Calculated properties

| Compound | Space group | System | Functional | Energy of substitution [eV] |
|---|---|---|---|---|
| HfZr5N5 | P-1 | Nb substituting for Zr (site 3 of 3), 1 in 15 | DFT (PBEsol) | 1.12 |
| orthorhombic HHgOF | P2₁2₁2₁ | substitutional Cd on the Hg site, 1 out of 8 | r2SCAN+rVV10 | -2.21 |